Computed values

Task: estimate the r²SCAN result for CoCuGaO4 (space group Imma, No. 74) (remark: not the ground state).
Answer: lattice constant a 5.824 Å, lattice constant b 5.849 Å and lattice constant c 8.352 Å

Q: What does GGA-PBEsol give for CGaV3 (space group Cmcm, No. 63)?
A: The density of states within about 0.4 eV of the Fermi level is 0.679 states/eV per atom.

Q: What does r²SCAN give for a (010) film of Hf3Pt2PdZnIn2 (about 13 Å thick ({10-10} on the underlying hexagonal axes), with Tl for the outermost In)?
A: The density of states within about 0.2 eV of the Fermi level is 0.615 states/eV per atom.

Task: estimate the HSE06+D3 result for In3GaTe2Se2 (space group Cm).
Answer: calculated band gap 0.62 eV

Q: What does GGA-PBEsol give for O substituting for N (site 3 of 6) in Hf2Zr2N3 (space group Cm) (1 in 18)?
A: The lattice constant a is 5.521 Å, the lattice constant b is 3.183 Å, the lattice constant c is 21.20 Å, the mean distance from the doped site to its 6 nearest neighbours is 2.334 Å and the change in volume per atom is 0.062 %.

Q: What does r²SCAN give for the (11-20) surface of Cd2Zn3S2Te3 (space group R3m) (6.3 Å film)?
A: The calculated smallest direct gap is 2.079 eV.

Task: estimate the GGA-PBEsol result for AlFe4Si2V (space group R-3m, No. 166) (remark: doubtful: the gap is so narrow that the bands may be inverted).
Answer: mean electron mass 1.87 m_e

Task: estimate the GGA-PBEsol result for HfInZr6 (space group P-6m2, No. 187).
Answer: density of states within about 0.4 eV of the Fermi level 0.999 states/eV per atom

Task: estimate the PET-OMAD-S (machine-learned potential) result for a neutral vacancy on the Au sublattice (next to 10 Au and 2 Bi) in Au7Bi (space group Fm-3m, No. 225) (32-atom cell, Au-rich).
Answer: defect formation energy 0.30 eV

Task: estimate the GGA-PBEsol result for Os substituting for Fe (site 1 of 3) in Fe4OF7 (space group Imm2) (1 in 12) (remark: doubtful: the moment doesn't fit the electron count, so bands are partly filled on this k-mesh).
Answer: net spin moment of the cell 2.892 μB and largest spin moment on one atom 3.583 μB

Task: estimate the r2SCAN+rVV10 result for P replacing Te (next to 3 Sc) in GeSb2Sc2Te7 (space group P-3m1, No. 164) (1 in 21) (remark: doubtful).
Answer: substitution energy 1.28 eV

Task: estimate the GGA-PBEsol result for Ta replacing Nb (6-fold site) in CsNb3O10Sr2 (space group P4/mmm, No. 123) (1 in 6).
Answer: substitution energy -0.68 eV

Task: estimate the HSE result for a neutral Al-on-Ru antisite (next to 8 Al, 1 Ni and 5 Ru) in Ru2NiAl2 (space group I4mm) (25-atom cell).
Answer: density of states within about 0.4 eV of the Fermi level 0.518 states/eV per atom

Task: estimate the r2SCAN+D3(BJ) result for a neutral Se vacancy (site 1 of 3) in PtNb2Se6 (space group C2/m) (27-atom cell).
Answer: density of states within about 0.4 eV of the Fermi level 0.296 states/eV per atom

Q: What does r²SCAN give for a (101)-oriented Mo4PtTa5 surface (space group P4/mmm, No. 123) (9.5 Å film)?
A: The calculated band gap is 0.00 eV.

Task: estimate the HSEsol result for a (110)-oriented Al5CoNi4 surface (space group C2/m, No. 12) (7.6 Å film).
Answer: work function 4.57 eV